## the aqueous cleavage of the Si-Si bond of SiF2-Si on an edge of a ten-atom cage cut from silicon and capped with H, as on a (100) face (a cluster model of silicon) by F⁻ with NH4⁺, 3 further explicit waters, etchant at 1 mol/L, its parts already together, associative path
ωB97M-V/SMD//B3LYP-D4 results
remark: this method missed its lab check; no saddle was found, so a constrained structure stands in for it
electronic energy of transition state 2, where the silicon–silicon bond breaks, relative to infinitely separated reactants: -33.5 kJ/mol

## amorphous In-Zn oxide (In:Zn = 1:2), O atom (bonded to 4 Zn at 1.92 to 2.07 Å), defect-free, quenched sample 5
DFT-r2SCAN results
remark: such values missed their lab check; a learned potential made the glass
NQCC C_Q for ¹⁷O: -1.48 MHz
quadrupolar asymmetry: 0.74

## In-Ga-Zn oxide (amorphous, 3:1:1 metal atomic ratio), In atom (bonded to 6 O; 2.32 Å from the defect) at an O vacancy holding one H (charge +1; as H on metal; the missing O was bonded to 3 In; nearest metals In at 2.0 Å, In at 2.1 Å, In at 2.3 Å, Zn at 2.8 Å and Ga at 3.3 Å)
DFT-r2SCAN results
remark: such values missed their lab check, which had only other elements; a learned potential made the glass; includes a lasting rearrangement of the glass
¹¹⁵In C_Q: -206 MHz
quadrupolar asymmetry: 0.58

## NbSi2 in P6222, Ni migration by the vacancy mechanism, on Nb's site, paired with a vacancy of Nb
optB86b-vdW on r2SCAN geometries results
remark: not checked against measurements; an upper bound; activation energies built on it missed their lab check
E$_m$ along [001]: 4.40 eV
E$_m$ (3D), upper bound: 4.53 eV
highest saddle-point energy for solute jumps, relative to the most stable solute–vacancy pair: 2.42 eV

## In-Ga-Zn oxide (amorphous, 3:2:1 metal atomic ratio), O atom (bonded to 1 In, 1 Ga and 2 Zn; 2.83 Å from the defect) at interstitial H (charge +1; as a hydroxyl; nearest metals Ga at 2.4 Å, Zn at 2.5 Å, Ga at 2.8 Å, Zn at 2.9 Å and Ga at 3.1 Å)
LAK on r2SCAN geometries results
remark: such values missed their lab check; a learned potential made the glass
NQCC C_Q for ¹⁷O: 1.21 MHz

## Re in P6$_3$/mmc, unsupported 0.63-nm-thick nanosheet with (10$\bar{1}$1) faces, made, 6 atomic layers, both faces Re-terminated and cut 0.35 Å above the next layer, 300 K, current along [11-2-3]
PBEsol on rescaled r2SCAN geometries results
remark: not checked against measurements
ballistic-limit G/W (chemical potential shift Δμ = -0.2 eV): 7.83 G₀/nm
ballistic-limit G/W (chemical potential shift Δμ = -0.1 eV): 7.54 G₀/nm
ballistic-limit G/W (chemical potential shift Δμ = +0.1 eV): 7.34 G₀/nm
ballistic-limit G/W (chemical potential shift Δμ = +0.2 eV): 8.96 G₀/nm

## wurtzite AlN in P6$_3$mc, substitutional Li impurity at the Al site neighboring a substitutional Si impurity at the Al site, in its lowest form at each charge
DD-r2SCAN results
remark: not checked against measurements
ε(0/−) − E$_v$: 1.89 eV
rate of change with pressure of E$_T$ − E$_V$ for the (0/-1) level: -1 meV/GPa
pressure coefficient of the depth of the (0/-1) charge transition level below the conduction band edge: 45 meV/GPa

## wurtzite GaN in P63mc, Ca on Ga's site next to Cd on Ga's site, in its lowest form at each charge
DFT-HSE06 results
remark: the spin is unsure; not checked against measurements
ε(+/0) − E$_v$: 0.12 eV
rate of change with pressure of E$_T$ − E$_V$ for the (+1/0) level: -3 meV/GPa
pressure coefficient of the depth of the (+1/0) charge transition level below the conduction band edge: 41 meV/GPa

## second intermediate in the aqueous cleavage of the Si-N bond of Si(NHSiH3)(OH)2-NHSiH3 (a cluster model of silicon nitride) by two HF, 3 further explicit waters, etchant at 1 mol/L, its parts already together, associative path; at this point: adduct
ωB97M-V/SMD//B3LYP-D4 results
Wiberg index of the scissile Si–N bond to the leaving group: 0.43
IAO partial charge of the central Si: 1.85 e
intrinsic atomic orbital (IAO) charge of the departing nitrogen: -0.94 e
Wiberg index of the Si–F bond just formed: 0.49

## monoclinic ZrO$_2$ in P2$_1$/c, substitutional Ti impurity at the Zr site, net spin 1 μB at charge -1 and 2 μB at charge -2
DFT-HSE06 results
ΔQ in the one-dimensional configuration coordinate diagram (-1/-2): 1.31 amu^½ Å
peak atomic displacement for the -1/-2 charge-state pair: 0.12 Å

## RuAl in Pm$\bar{3}$m, random substitution of ruthenium by argon, 6.1 per 100 lattice sites, or 12% of the Ru sites
DFT-PBEsol results
remark: many defects may have changed form on relaxing
root-mean-square displacement of atoms from their ideal lattice positions: 0.22 Å
ε₁,max over all cells, relative to the perfect crystal at equal volume, ±2 points: 1.6 %

## fluorine-terminated m-HfO$_2$($\bar{1}$11) with a F surface density of 18.3 nm⁻², reaction Hf(dmae)2* + F* + Hdmae(g) → Hf(dmae)3* + HF(g) (dmae = 2-dimethylaminoethoxide) at a top Hf atom (originally bonded to 6 F; already out on the surface, 6.3 Å from its lattice site), in a rebuilt form of the surface, 1.31 nm² cell
RPBE//r2SCAN+rVV10 results
remark: not checked against measurements; crowded by its periodic images; includes a rearrangement of the surface; the surface has many rebuilt forms, and lower ones may exist; the surface is metastable, as it has a lower form
ΔE$_{uptake}$ of the ligand: 0.99 eV

## amorphous indium gallium oxide with an atomic In:Ga ratio of 1:2, O atom (neighbours Ga at 1.90 Å (which has 4 O), In at 2.08 Å (7 O), In at 2.25 Å (6 O), In at 2.28 Å (6 O)), defect-free, quenched sample 7, 1 eV broadening, energy scale calibrated to ZnO's measured peak
r2SCAN with a full core hole results
remark: not checked against measurements; a learned potential made the glass
O K-edge XAS peak cross-section (1st of 2 peaks): 1.40 Mb
O K-edge XANES peak height (absolute cross section, 2nd of 2 peaks): 0.99 Mb

## the first transition state in the aqueous cleavage of the Zr-O bond of ZrF3-OZr(OH)3 (a cluster model of ZrO2) by HF, 3 further explicit waters, etchant at 1 mol/L, a path on which the metal first binds the new group; at this point: Zr-F forms and H transfer
ωB97M-V/SMD//B3LYP-D4 results
Wiberg index of the scissile Zr–O bond to the leaving group: 0.95

## Ag dissolved interstitially in low-k organosilicate glass (SiCOH) with two CH3 groups for every three Si, charge +1, mean over cells
r2SCAN+rVV10 on r2SCAN geometries results
remark: not checked against measurements; the glass is a bond-switching model
migration energy barrier to a distance of 10 Å, referenced to the lowest site: 0.75 eV

## α-cristobalite SiO$_2$(101) surface with 4.9 single silanol groups/nm², reaction O-Al(NMe2)2* + H2O → O-Al(NMe2)(OH)* + HNMe2 (co-reactant's ligand exchange; following O-H* + Al(NMe2)3 → O-Al(NMe2)2* + HNMe2; the grafted Al is bonded to one O and one OH of the surface), 1.63 nm² cell
RPBE//r2SCAN+rVV10 results
remark: not checked against measurements; other bonds change too
reaction energy after byproduct desorption, relative to the separated reactants: -2.57 eV

## TiSi2 in Cmcm, Co migration by the vacancy mechanism, on Ti's site, paired with a vacancy of Ti, axes a < c < b
RPBE on r2SCAN geometries results
remark: not checked against measurements
E$_b$(solute–vacancy), with E$_b$ > 0 for attraction: 0.18 eV

## the reaction CoCp(CO)2* → Co(CO)2* + (Cp)* on Co(0001)
harmonic transition-state theory on r2SCAN+rVV10//rev-vdW-DF2 results
remark: the same calculation in rev-vdW-DF2 missed its lab check on barriers; its magnetic state may differ from rev-vdW-DF2's; the path may rise further; only an estimate, as no saddle converged
log10 of the forward rate constant in s⁻¹ at 200 °C: 0.4
log10 of the forward rate constant in s⁻¹ at 300 °C: 2.6
log10 of the forward rate constant in s⁻¹ at 400 °C: 4.2
common logarithm of the rate constant of the back reaction in s⁻¹ per site, at 300 °C and unit coverages: 1.5
log10 of the reactive sticking probability at 300 °C: 0.0

## an adatom of K on free-standing monolayer PdSe2 (pentagonal)
rev-vdW-DF2 results
stable defect charge q (E$_F$ = midgap): 1 e

## Ge-I, substitutional Bi neighboring substitutional P, net spin 0 μB at charge +2 and 1 μB at charge +1
HISS results
remark: one charge is never the lowest (negative U); the pair isn't bound at some charges; such values missed their lab check
vertical photoionisation energy for electron release from charge state +1: 0.84 eV
vertical emission energy for radiative capture of a hole by the defect in charge state +1: 0.22 eV

## Sc in place of Zn at the 180° domain wall on (21-30) in wurtzite ZnO, an IDB* with a kink every 2½ cells, whose step moves those kinks, charge +1, one defect per 89 Å² of wall
r2SCAN+rVV10 results
remark: not checked against measurements; uncorrected for its images' field, which can attract the wall
defect binding energy at the domain wall, where positive values favor binding: 0.062 eV
magnitude of ΔE between the domains on either side of the wall: 0.000 eV

## a single Cr adatom on monolayer 1T-HfS2
DFT-PBEsol results
remark: the same calculation in r2SCAN+rVV10 missed its lab check on barriers; a closer site of lower spin may have been missed
adatom migration barrier for hopping in the most favorable direction: 0.819 eV

## In-Ga-Zn oxide (amorphous, 2:1:1 metal atomic ratio), O atom (bonded to 3 In and 1 Zn; 3.87 Å from the defect) at an O vacancy with one H 2.2 Å away (charge -1; as H on metal; the missing O was bonded to 1 In and 2 Ga; the metals nearest to the vacant site are Ga at 1.0 Å, Ga at 1.8 Å, In at 2.7 Å, In at 3.0 Å and Zn at 3.4 Å)
LAK on r2SCAN geometries results
remark: such values missed their lab check; a learned potential made the glass; metals trap two of the electrons, and in HSE06 such forms are almost never as stable as charge +1
NQCC C_Q for ¹⁷O: 2.94 MHz

## ordered Mg$_{0.125}$Zn$_{0.875}$Se in F$\bar{4}$3m, substitutional Li impurity at the Mg site, an ordered alloy
r2SCAN with HSE06 band edges + a hydrogenic model with r2SCAN's band mass results
remark: the host's gap may be too narrow; this method missed its lab check
ε(0/−) − E$_v$: 0.13 eV
E$_c$ − ε(0/−): 2.37 eV